Computed values

SiGeCl4 [Pmn21], +3% biaxial strain in the (100) plane, other dimensions held | HSE06+D3 | theoretical smallest direct gap 2.971 eV | energy relative to the unstrained cell 1.330 meV/atom | mean in-plane stress, positive in tension 0.289 GPa
In3AlN4 [P-43m], -1% biaxial strain in the (001) plane | PBE0 | theoretical smallest direct gap 2.222 eV
tetragonal Pb2LaNbO6 [I4/m, #87] | hybrid DFT (HSE06) | theoretical smallest direct gap 2.953 eV | hole mass (harmonic mean over directions) 0.616 m_e
zinc-blende AlP [F-43m, #216], -1% isotropic strain within the (110) plane | r2SCANh | theoretical smallest direct gap 4.546 eV | energy relative to the unstrained cell 2.552 meV/atom | mean in-plane stress, positive in tension -1.963 GPa; vs lab value: unstrained AlP (zincblende, F-43m): smallest direct gap = 3.63 eV (4 K, optical)
monoclinic WMo2S2Se4 [Cm, #8], uniaxially strained by +1.2% along [010] | HSE06+D3(BJ) | theoretical smallest direct gap 1.847 eV
trigonal MgO [P3m1, #156] | vdW-DF-cx | theoretical smallest direct gap 3.307 eV; vs lab value: MgO (magnesia, Fm-3m): band gap = 7.8 eV
orthorhombic SO2 [P212121, #19], pressurized to 2 GPa | B3LYP | theoretical smallest direct gap 4.462 eV
orthorhombic In2O3 [Pbcn, #60] | PBE0 | theoretical smallest direct gap 3.200 eV; vs lab value: In2O3 (Ia-3): band gap = 2.7 eV
trigonal MgTlBiCl6 [P312, #149], +2.4% isotropic strain within the (11-20) plane | N12 | theoretical smallest direct gap 3.731 eV
CaMgPO4F [C2/c], +2.25% shear strain between [100] and [010] | hybrid DFT (HSE06) | theoretical smallest direct gap 7.705 eV
hexagonal ordered Ge0.25Si0.75 [P-6m2, #187], -3% isotropic strain within the (0001) plane | hybrid DFT (HSE06) | theoretical smallest direct gap 1.988 eV
K2NiF4-type Ca2SiO4 [I4/mmm], +4.5% shear strain between [001] and [100] | DFT-PBEsol | theoretical smallest direct gap 5.066 eV
cristobalite-type BPO4 | hybrid DFT (HSE06) | theoretical smallest direct gap 9.698 eV
YBO3 [P21/m], on the lattice of LaBO3 | r2SCANh | theoretical smallest direct gap 5.875 eV
monoclinic Pb6S5Se [C2/m, #12] | optB88-vdW | theoretical smallest direct gap 0.452 eV
hexagonal LaFBr2 [P63/mmc, #194], uniaxially strained by +0.75% along [11-20] | r2SCAN+D3(BJ) | theoretical smallest direct gap 4.119 eV
rhombohedral HgMg2S2Se [R3m, #160] | HISS+SOC | theoretical smallest direct gap 1.865 eV | hole mass (harmonic mean over directions) 0.349 m_e | shear modulus (Hill average) 19.35 GPa | Young's modulus (Hill average) 52.30 GPa | elastic constant C11 87.33 GPa | elastic constant C12 49.03 GPa
rhombohedral InGa4P2As3 [R3m, #160], pressurized to 2 GPa | PBEsol+D3(BJ) | theoretical smallest direct gap 0.624 eV
chalcopyrite CdSnAs2, -1.5% isotropic strain within the (100) plane | hybrid DFT (HSE06) | theoretical smallest direct gap 0.301 eV | energy relative to the unstrained cell 3.229 meV/atom | mean in-plane stress, positive in tension -1.179 GPa; vs lab value: unstrained CdSnAs2 (chalcopyrite, I-42d): band gap = 0.26 eV (298 K)
orthorhombic YSF [Pnma, #62], -3% isotropic strain within the (001) plane | TASK | theoretical smallest direct gap 4.614 eV
orthorhombic ordered AlP0.5As0.5 [Pmc21, #26], pressurized to 2 GPa | DFT (r2SCAN) | theoretical smallest direct gap 2.133 eV
tetragonal CsRbCa2P2 [P4mm, #99] | MS0 | theoretical smallest direct gap 2.455 eV
Zr2PtS6 [P-3m1], +1% uniaxial strain along [1-100] | r2SCAN+D3(BJ) | theoretical smallest direct gap 1.430 eV
rhombohedral PbB2SnO6 [R-3, #148], uniaxially strained by +3% along [0001] | hybrid DFT (HSE06) | theoretical smallest direct gap 5.636 eV
zinc-blende BeSe, +2.4% biaxial strain in (111), no Poisson relaxation | GW (G0W0 from HSE06) | theoretical smallest direct gap 5.616 eV; vs lab value: unstrained BeSe (zincblende, F-43m): smallest direct gap = 5.5 eV (direct gap at zone centre)
wurtzite-stannite Cu2CdSiS4 | GLLB-SC | theoretical smallest direct gap 2.620 eV; vs lab value: band gap = 2.45 eV (orthorhombic)
In4GaPAs4 [Imm2] | hybrid DFT (HSE06) | theoretical smallest direct gap 0.578 eV
rhombohedral MgSe [R3m, #160], uniaxially strained by -1.6% along [1-100] | MS-PBEl | theoretical smallest direct gap 3.451 eV; vs lab value: unstrained MgSe (zinc blende, F-43m): band gap = 4.05 eV (300 K)
rhombohedral RbRhSe2 [R-3m, #166] | evGW0@r2SCAN | theoretical smallest direct gap 1.765 eV
InSbO3 [R3m] | DFT (LDA) | theoretical smallest direct gap 3.226 eV
tetragonal ordered In0.8Ga0.2As [I-4, #82] | hybrid DFT (HSE06) | theoretical smallest direct gap 0.527 eV; vs lab value: In0.8Ga0.2As (alloy, F-43m): band gap = 0.51 eV (film, 300 K, direct; epitaxial single crystal on (100) GaAs, n = 1e17-1e18 cm-3, electroreflectance)
trigonal BeZnS2 [P3m1, #156] | WC | theoretical smallest direct gap 3.124 eV